Computed values

crystal; system; functional; remark; Bader atomic charge q(Ta) in the electronic ground state [e]; Bader charge on Ta in the core-hole state, including the charge of the hole [e]; initial-state Ta 4f7/2 CLS range over like atoms (max − min) [eV]
bare cubic TaN(100), distorted; "surface Ta atom (bonded to H and 5 N; 0.6 Å below the adsorbate-free surface's top heavy atom; one of 3 alike) beside intact adsorbed SiH3(NiPr2), coverage 0.65 per nm²"; r2SCAN on r2SCAN+rVV10 geometries; "the thin slab distorts; the surface is metastable, as it has a lower form; at best metastable, as a reacted form is lower"; 1.74; 1.23; 0.08